First-principles data

gaseous SiHClBr, name: bromochlorosilyl radical; PBE0-D3(BJ)//ωB97X-D3(BJ); ionization energy (adiabatic) 7.80 eV
gaseous RhCp, name: (cyclopentadienyl)rhodium; B2GP-PLYP-D3(BJ)//ωB97X-D3(BJ) (remark: not checked against measurements); ionization energy (adiabatic) 6.43 eV; vertical first electron affinity 0.60 eV; EA_adiab 0.62 eV; E(neutral) − E(anion) at the anion's equilibrium geometry 0.67 eV
gaseous NbF4(NHMe), name: tetrafluoro(methylamido)niobium; PBE0-D3(BJ)//ωB97X-D3(BJ) (remark: not checked against measurements; the ion is at best metastable); ionization energy (adiabatic) 9.16 eV
gaseous NiCl(OH), name: chloro(hydroxo)nickel; B2GP-PLYP-D3(BJ)//ωB97X-D3(BJ) (remark: not checked against measurements); ionization energy (adiabatic) 11.15 eV; vertical first electron affinity 2.56 eV; EA_adiab 2.76 eV; E(neutral) − E(anion) at the anion's equilibrium geometry 2.91 eV
gaseous AlF, name: aluminium monofluoride; r²SCAN-D4//ωB97X-D3(BJ); ionization energy (adiabatic) 9.41 eV
gaseous CH3, name: methyl radical; PBE0-D3(BJ)//ωB97X-D3(BJ); ionization energy (adiabatic) 9.99 eV
gaseous ZrClBr, name: bromochlorozirconium; ωB97M-V//ωB97X-D3(BJ) (remark: not checked against measurements); ionization energy (adiabatic) 7.17 eV; vertical first electron affinity 1.45 eV
gaseous SF3, name: sulfur trifluoride; ωB97M-V//ωB97X-D3(BJ); ionization energy (adiabatic) 8.27 eV; EA_adiab 2.94 eV